With r2SCAN+rVV10, we obtain for Li6BaBi2Te (R3m) (temperature: 300) a r2SCAN BTE lattice thermal conductivity along c at 300 K of 1.11 W/m·K.
Calculations on PdTe$_{2}$ (#164) with optB86b-vdW yield an energy per unit area required to peel a layer from the bulk of 45.6 meV/Å^2.